First-principles data

Compound & Symmetry & Case & Method & Remark & E$_{surf}$ [J/m2] \\
\hline
Y3Fe2B2N3 & I4/mmm & (100) surface, 6.8 Å film & hybrid DFT (HSE06) & doubtful: it includes the strain energy of another functional's geometry & 1.99 \\
orthorhombic Ag$_{2}$S$_{3}$ & Fdd2 & (100) slab, d$_{slab}$ = 12.0 Å & DFT (r2SCAN) & - & 0.46 \\
HfTiNi2Si2 & Pmn21 & (100) surface, 5.5 Å film & DFT (r2SCAN) & - & 2.63 \\
tetragonal ScCo$_{4}$Sn$_{2}$Ge$_{4}$ & I-42m & (001) slab, d$_{slab}$ = 12.4 Å & hybrid DFT (HSE06) & doubtful: it includes the strain energy of another functional's geometry & 1.48 \\
orthorhombic TeSe & P2$_{1}$2$_{1}$2$_{1}$ & (001) slab, d$_{slab}$ = 5.6 Å & DFT (r2SCAN) & doubtful: it includes the strain energy of another functional's geometry & 0.05 \\
Sc3Zn2Ga & P-3m1 & (11-20) surface, 4.7 Å film & DFT (r2SCAN) & - & 1.44 \\
SrHOCl & P63mc & (11-20) surface, 10.3 Å film & DFT (r2SCAN) & - & 0.51 \\
monoclinic Nb$_{4}$Ru & C2/m & (001) slab, d$_{slab}$ = 8.5 Å & DFT (r2SCAN) & - & 2.59 \\
orthorhombic Ti$_{3}$Ta & Imm2 & (100) slab, d$_{slab}$ = 8.4 Å & r2SCAN+D3(BJ)-ATM+SOC & doubtful: it includes the strain energy of another functional's geometry & 2.44 \\
ruthenium metal & - & (10-11) slab, d$_{slab}$ = 10.2 Å & DFT (PBEsol) & - & 3.38 \\
Ca2Pd2Ga & C2/c & (010) surface, 5.6 Å film & MACE-MPA-0 (machine-learned potential) & - & 0.84 \\
rhombohedral PtPd$_{2}$Au & R-3m & (10-10) slab, d$_{slab}$ = 8.0 Å & hybrid DFT (HSE06) & doubtful: it includes the strain energy of another functional's geometry & 1.49 \\